First-principles data

monoclinic HfO2, O-site S (SO), O site in a shell of 3 Hf, mean radius 2.08 Å, charge states +2 and +1 with net moments of 0 μB and 1 μB respectively; hybrid DFT (HSE06) (remark: it has rearranged away from the named sites; one charge is never the lowest (negative U)); ε(+/2+) − E_v 2.53 eV; E_c − ε(+/2+) 3.19 eV